{"formula": "anatase TiO₂", "sg": "I4₁/amd", "case": "F_{O} center, charge-state-specific ground-state geometry", "xc": "DD-r2SCAN", "remark": "not checked against measurements", "lowest principal value of the defect elastic dipole, q = +1, Fermi energy at the valence-band maximum (expansion positive) [eV]": 2.1, "intermediate principal value of the elastic dipole tensor (positive = expansive) for charge state +1, Fermi level at the VBM [eV]": 2.6, "largest principal value of the elastic dipole tensor in charge state +1 with the Fermi level at the VBM (positive for lattice expansion) [eV]": 2.7}
{"formula": "substitutional Cl at the O site in a-InGaZnO with In:Ga:Zn = 1:3:6", "case": "site mean, EF set to the CBM, μ values = ½E(Cl₂) and ½E(O₂)", "xc": "DFT-HSE06", "remark": "a learned potential made the glass; not checked against measurements", "energy required to form the defect in charge state +1 [eV]": 1.86}
{"formula": "Si(100)-(2×1) with every dimer capped by one OH and one H, the OH groups aligned on one side of the row", "case": "surface Si atom (bonded to O and 2 Si, and to O of the adsorbate; 1.5 Å below the adsorbate-free surface's top heavy atom) beside reacted N2O (split into N2 (with no bond to the surface) and O (on Si)), at a coverage of 0.85/nm²", "xc": "r2SCAN ΔSCF on r2SCAN+rVV10 geometries", "remark": "other products may be lower", "BE(Si 2p3/2) relative to E_vac of the surface prior to adsorption (single-line experimental calibration) [eV]": 105.28, "Si 2p3/2 BE shift from the substrate signal [eV]": 1.71, "initial-state term of ΔEB(Si 2p3/2) relative to the substrate line [eV]": 0.91, "final-state component of the Si 2p3/2 CLS (referenced to the substrate line) [eV]": 0.80}
{"formula": "clean TiN(100) vs. a-SiO₂ with 4.1 OH/nm²", "case": "initial uptake of trimethylgallium with no inhibitor, precursor pressure at the surface 10 Pa", "xc": "transition-state theory on optB88-vdW//r2SCAN+rVV10 (no better than guessing on published processes)", "remark": "r2SCAN+rVV10 missed its lab check on sticking probabilities; first steps on ideal surfaces, not a film's selectivity; one patch of a glass that a learned potential made; the limits are for a further step that takes 1 s or no time; the slab has a lower form; this approach missed its lab check on selectivity; uptake on TiN(100) may be too high", "lower limit of the base-10 logarithm of the rate of uptake on TiN(100) relative to that on SiO₂ at 150 °C": -10.4, "lower limit of the base-10 logarithm of the rate of uptake on TiN(100) relative to that on SiO₂ at 250 °C": -9.8, "lower limit of the base-10 logarithm of the rate of uptake on TiN(100) relative to that on SiO₂ at 350 °C": -8.4, "upper limit of log10 of the uptake rate on TiN(100) over that on SiO₂ at 150 °C": 0.1, "upper limit of log10 of the uptake rate on TiN(100) over that on SiO₂ at 250 °C": -5.0, "upper limit of log10 of the uptake rate on TiN(100) over that on SiO₂ at 350 °C": -4.3}
{"formula": "orthorhombic ZrO₂ (zirconium oxide)", "sg": "Pca2₁", "case": "As_{O} center, Wyckoff 4a site, coordinated by 3 Zr and 1 O, mean neighbour distance 2.23 Å", "xc": "DD-RSH-CAM", "remark": "this method missed its lab check", "(+3/+1) charge transition level above the VBM [eV]": 3.33, "(+3/+1) charge transition level below the CBM [eV]": 3.14, "(+1/−1) charge transition level above the VBM [eV]": 3.90, "(+1/−1) charge transition level below the CBM [eV]": 2.56}
{"formula": "a 6-atom Pd cluster on hydroxylated α-Al2O3(0001), with 15.3 bridging OH per nm²", "case": "lowest form found, unreacted with the surface", "xc": "r2SCAN+rVV10", "remark": "this method missed its lab check", "binding energy per atom relative to isolated adatoms (positive = bound) [eV]": 1.21, "energy cost of splitting off one atom as an isolated adatom [eV]": 1.54, "per-atom atomisation energy of the adsorbed cluster into gas-phase atoms, leaving the clean slab [eV]": 2.59, "fragmentation energy into adsorbed clusters of 4 and 2 atoms [eV]": 2.65, "fragmentation energy into adsorbed clusters of 3 and 3 atoms [eV]": 3.29}
{"formula": "SiCl4 adsorbed on fluorinated wurtzite ZnO(10-10), with 11.9 F per nm²", "case": "coverage 0.75 per nm², intact", "xc": "r2SCAN+rVV10", "remark": "not checked against measurements; the surface is metastable, as it has a lower form; at best metastable, as a reacted form is lower in r2SCAN+rVV10", "adsorption energy, negative when adsorption is favourable [eV]": -0.54}
{"formula": "perovskite CaTiO3", "case": "(001) film at -2% biaxial strain, space group Pm", "xc": "DFT (LDA)", "remark": "not checked against measurements", "energy cost of straining the stress-free cell [meV per formula unit]": 50.1, "in-plane stress (σxx + σyy)/2 (tensile positive) [GPa]": -7.7}